Simulation summary

Compound  Symmetry  Theory  net spin moment [Bohr magnetons per atom]
Si2H6BrCl  Cm  r2SCAN+D4  0.00
CaLa2TiO6  P21/c  PBE  0.00
Nb2N  P-3m1  r2SCAN+rVV10  0.00
VMoC2  P63/mmc  r2SCAN  0.25
LiCoPdF6  P-31c  PBE  0.22
Sr2GaSbO6  P21/m  r2SCAN  0.00
SrCuScTe3  Cmcm  r2SCAN  0.00
Cs2CdFe(CN)6  Fm-3m  r2SCAN+rVV10  0.00
NiPtS2  P42/m  r2SCAN  0.00
CoZnGe2  P42/mnm  r2SCAN  0.24
LaAu3O3  R-3c  r2SCAN  0.00
KSrSbF6  P3  r2SCAN  0.00
K3BeH5  I4/mcm  r2SCAN+rVV10  0.00
TlPbF3  R3c  PBE0  0.00
K3Hg11  Immm  r2SCAN  0.00
ThMn2AsN  Cmcm  r2SCAN+rVV10  0.04
Rb7Ba2Ni  C2/m  r2SCAN  0.04
RbTlRe2O8  I-4  r2SCANh  0.00
CdHfO3  R-3  HSE06  0.00
Mn3MoN4  P-43m  r2SCAN  0.00
LiIrF4  P21212  r2SCAN+U  0.00
PbSnMo2S6  P1  r2SCAN+rVV10  0.00
NaTl2YF6  Fm-3m  PBE  0.00
Ca2SiO4  Fd-3m  r2SCAN  0.00